The (001) face of NaTh₄Ni₄ (space group Pmmn, #59) was studied in r2SCAN+rVV10, where its work function φ equals 2.9 eV. The (10-2) surface of AcPt2Si2 (space group C2/m) was studied in r2SCAN meta-GGA, where its work function φ equals 3.9 eV. The (211) face of La₃PbC (space group Pm-3m, #221) was studied in r2SCAN+rVV10, where its work function φ equals 2.6 eV. The (0001) surface of CaY2Cu3Si3 (space group P-6m2) was studied in r2SCAN meta-GGA, where its work function φ equals 1.8 eV. Within r2SCAN meta-GGA, the (001) face of HfPd (space group Cmcm, #63) is found to have a work function φ of 4.1 eV. The (001) face of BaIr₂P₂ (space group I4/mmm, #139) was studied in r2SCAN+rVV10, where its work function φ equals 1.9 eV. Within r2SCAN meta-GGA, the (110) face of PrAlGe (space group I4₁md, #109) is found to have a work function φ of 3.7 eV. Within r2SCAN meta-GGA, the (110) surface of potarite (PdHg) (space group P4/mmm) is found to have a work function φ of 4.4 eV.